DFT results

| formula | space group | theory | result |
|---|---|---|---|
| Ca2AlWO6 | P2_1/c | r2SCAN+U | rms vibrational amplitude of calcium along a single axis at T = 298 K 0.081 Å; rms vibrational amplitude of aluminum along a single axis at T = 298 K 0.060 Å; rms vibrational amplitude of tungsten along a single axis at T = 298 K 0.051 Å; rms vibrational amplitude of oxygen along a single axis at T = 298 K 0.076 Å |
| SrAg2RuF8 | P2/m | DFT-r2SCAN | rms vibrational amplitude of silver along a single axis at T = 298 K 0.140 Å; rms vibrational amplitude of strontium along a single axis at T = 298 K 0.112 Å; rms vibrational amplitude of ruthenium along a single axis at T = 298 K 0.096 Å; rms vibrational amplitude of fluorine along a single axis at T = 298 K 0.135 Å |
| YSnF7 | P2_1/c | DFT-r2SCAN | rms vibrational amplitude of yttrium along a single axis at T = 298 K 0.074 Å; rms vibrational amplitude of tin along a single axis at T = 298 K 0.072 Å; rms vibrational amplitude of fluorine along a single axis at T = 298 K 0.120 Å |
| CaSnS2F | P4/nmm | r2SCAN+rVV10 | rms vibrational amplitude of calcium along a single axis at T = 298 K 0.092 Å; rms vibrational amplitude of tin along a single axis at T = 298 K 0.093 Å; rms vibrational amplitude of sulfur along a single axis at T = 298 K 0.103 Å; rms vibrational amplitude of fluorine along a single axis at T = 298 K 0.095 Å |
| Na2Dy2B2TeO10 | P2_1/c | DFT-r2SCAN | rms vibrational amplitude of sodium along a single axis at T = 298 K 0.129 Å; rms vibrational amplitude of dysprosium along a single axis at T = 298 K 0.066 Å; rms vibrational amplitude of boron along a single axis at T = 298 K 0.076 Å; rms vibrational amplitude of tellurium along a single axis at T = 298 K 0.061 Å; rms vibrational amplitude of oxygen along a single axis at T = 298 K 0.088 Å |
| Sr3Lu4O9 | R3 | DFT-r2SCAN | rms vibrational amplitude of strontium along a single axis at T = 298 K 0.090 Å; rms vibrational amplitude of lutetium along a single axis at T = 298 K 0.066 Å; rms vibrational amplitude of oxygen along a single axis at T = 298 K 0.091 Å |
| CaTe2O5 | Pbcn | DFT-r2SCAN | rms vibrational amplitude of calcium along a single axis at T = 298 K 0.102 Å; rms vibrational amplitude of tellurium along a single axis at T = 298 K 0.109 Å; rms vibrational amplitude of oxygen along a single axis at T = 298 K 0.136 Å |
| LaRhGe2 | Cmcm | DFT-r2SCAN | rms vibrational amplitude of lanthanum along a single axis at T = 298 K 0.083 Å; rms vibrational amplitude of rhodium along a single axis at T = 298 K 0.083 Å; rms vibrational amplitude of germanium along a single axis at T = 298 K 0.092 Å |
| NiAlCr4S8 | F-43m | DFT-r2SCAN | rms vibrational amplitude of nickel along a single axis at T = 298 K 0.086 Å; rms vibrational amplitude of aluminum along a single axis at T = 298 K 0.077 Å; rms vibrational amplitude of chromium along a single axis at T = 298 K 0.074 Å; rms vibrational amplitude of sulfur along a single axis at T = 298 K 0.077 Å |
| LaCu2Si2 | I4/mmm | DFT-r2SCAN | rms vibrational amplitude of lanthanum along a single axis at T = 298 K 0.068 Å; rms vibrational amplitude of copper along a single axis at T = 298 K 0.091 Å; rms vibrational amplitude of silicon along a single axis at T = 298 K 0.076 Å |
| Tl2C2O4 (thallium(I) oxalate) | P2_1/c | r2SCAN+rVV10 | rms vibrational amplitude of thallium along a single axis at T = 298 K 0.152 Å; rms vibrational amplitude of carbon along a single axis at T = 298 K 0.134 Å; rms vibrational amplitude of oxygen along a single axis at T = 298 K 0.158 Å |
| post-perovskite calcium stannate | - | DFT-r2SCAN | rms vibrational amplitude of calcium along a single axis at T = 298 K 0.078 Å; rms vibrational amplitude of tin along a single axis at T = 298 K 0.057 Å; rms vibrational amplitude of oxygen along a single axis at T = 298 K 0.072 Å |